InBP2 [P3m1, trigonal] was studied in DFT (PBE), where its D(E) averaged from about 0.2 eV below to about 0.2 eV above E_F equals 0.106 states/eV per atom.